Task: estimate the MACE-MPA-0 (machine-learned potential) result for orthorhombic intermetallic NbW3Mo [Fmm2, orthorhombic] (uniaxial strain ∥ [010]: +3%, transverse dimensions constant).
Answer: energy relative to the unstrained cell 20.92 meV/atom and uniaxial stress, positive in tension 13.01 GPa

Q: What does PET-OMat-S (machine-learned potential) give for La5As4Sb [I4/mmm] (-0.75% biaxial strain in the (001) plane)?
A: The energy relative to the unstrained cell is 1.731 meV/atom and the mean in-plane stress, positive in tension is -1.211 GPa.

Task: estimate the GGA-PBEsol result for ScNaCs2Cl6 double perovskite [Fm-3m, cubic] (biaxial ε_∥ = -2%, (001) plane).
Answer: energy relative to the unstrained cell 3.820 meV/atom and mean in-plane stress, positive in tension -1.147 GPa

Task: estimate the GGA-PBEsol result for rhombohedral Cd5SSeTe3 [R3m, rhombohedral] (biaxial ε_∥ = +1.5%, (0001) plane).
Answer: energy relative to the unstrained cell 2.916 meV/atom and mean in-plane stress, positive in tension 1.118 GPa

Task: estimate the rVV10 result for orthorhombic TiBrI2 [Ama2, orthorhombic] (+2% uniaxial strain parallel to [010]) (remark: doubtful).
Answer: energy relative to the unstrained cell 0.975 meV/atom and uniaxial stress, positive in tension 0.443 GPa

Task: estimate the GGA-PBEsol result for trigonal intermetallic Ni5AgIn9 [P31m, trigonal] (biaxial ε_∥ = +2%, (0001) plane) (remark: doubtful).
Answer: energy relative to the unstrained cell 8.674 meV/atom

Q: What does SevenNet-l3i5 (machine-learned potential) give for orthorhombic intermetallic Co2PtNi [Amm2, orthorhombic] (biaxial ε_∥ = -4.5%, (100) plane)?
A: The energy relative to the unstrained cell is 76.33 meV/atom and the mean in-plane stress, positive in tension is -25.55 GPa.

Q: What does r²SCAN+D3(BJ) give for In3GaSe4 [R3m] (+2% biaxial strain in the (0001) plane)?
A: The energy relative to the unstrained cell is 6.070 meV/atom and the mean in-plane stress, positive in tension is 1.701 GPa.